Calculated properties

Hf2ZrGeO8 (Cmmm) by DFT (PBEsol) → hole effective mass m_h* harmonically averaged over directions 2.010 m_e, G_VRH 107.2 GPa, Hill-averaged Young's modulus 277.0 GPa, Poisson's ratio (Voigt–Reuss–Hill average) 0.292, polycrystalline longitudinal sound velocity 6.891 km/s
Nb4MnRu (Amm2) by DFT (PBEsol) → density of states N(E) averaged over approximately E_F ± 0.4 eV 0.730 states/eV per atom, relative energy vs. Pmmn ordering 2.015 meV/atom
Ti5Zn2 (C2/m) by DFT (PBEsol) → density of states N(E) averaged over approximately E_F ± 0.2 eV 1.183 states/eV per atom
ZrTiCrC (P-6m2) by PBEsol+DMFT → largest long-lived d-shell local moment in the paramagnetic state 0.504 Bohr magnetons, max. d-shell μ_inst 2.007 Bohr magnetons, quasiparticle mass enhancement 1.302
ordered In0.75Al0.25Sb (C2/m), C2/m atomic arrangement with 46% mixed pairs by PET-MAD-S 1.6 (machine-learned potential) → relative energy vs. the C2/m ordering with 42% heteroatomic pairs 8.943 meV/atom
C4H10 (P21/c), -2.4% equibiaxial strain in (001) by rVV10 (remark: doubtful: two programs disagree under rVV10) → cell volume per atom 7.0 Å^3/atom
ZnY2GeN4 (I-42m) by DFT (PBEsol) → unit-cell edge length a 4.947 angstrom, c 9.496 angstrom, mass density 5.315 g/cm³, avg. NN distance r_NN 2.014 angstrom
VRuCoCd (P4mm) by r2SCAN meta-GGA (remark: doubtful) → avg. Fermi velocity v_F 2.441 10⁵ m/s
MnCoPtAl (F-43m), +1% equibiaxial strain in (110) by OFR2 → magnetization M 1.25 μB per atom
LaY3Si4 (Cm), Cm atomic arrangement with 39% mixed pairs by DFT (PBEsol) → calculated bandgap 0.00 eV
Y3FeInS7 (P63), with the lattice vectors of La3FeInS7 by DFT (PBEsol) → avg. NN distance r_NN 2.519 angstrom, mean distance between the yttrium site and the 7 closest atoms 2.872 angstrom
Si (Ia-3), +3% uniaxial strain along [110], other dimensions held by PET-OMAD-S (machine-learned potential) → energy relative to the unstrained structure 6.679 meV/atom, uniaxial stress (tension positive) 3.943 GPa